According to DFT (r2SCAN), the Sc-B pair (ScAl–BAl) in 2H-aluminum nitride (charge 0, atom: B with 4 N at 1.62 to 1.72 Å, part of the defect) has a ground-state Bader charge of B of 2.14 e.
According to LAK on r2SCAN geometries, an O atom (bonded to 3 Ga; 2.81 Å from the defect) at an O vacancy (charge 0; the missing O was bonded to 2 In and 2 Ga; nearest metals Ga at 1.0 Å, Ga at 2.2 Å, In at 2.2 Å, In at 2.8 Å and Ga at 3.2 Å) in a-InGaO (In:Ga = 1:5) (remark: such values missed their lab check; a learned potential made the glass) has a C_Q (e²qQ/h) of ¹⁷O of 6.36 MHz.
According to PBEsol at r2SCAN's lattice, interstitial H (Hᵢ) in zinc-blende ZnS in F4̄3m (charge -1, C2v symmetry, local vibrational mode: the 2nd highest of 3) has a harmonic vibrational frequency (64-site supercell, single k-point) of 1022 1/cm.
At the r2SCAN+rVV10 level, the reaction GeCl4(g) + H* → GeCl3* + HCl(g) (exchange with a surface group; the two bonds swap partners) at a surface Si atom on H-covered Si(111) (1.15 nm² cell) shows a Ge-Si bond length of the newly formed bond in the product of 2.42 Å.